Computed values

zinc blende gallium monoarsenide in F-43m, #216, Li interstitial neighboring Cu replacing Ga / HSE06 / (0/-1) defect level above the top of the valence band: 0.15 eV / (0/-1) defect level below the bottom of the conduction band: 1.20 eV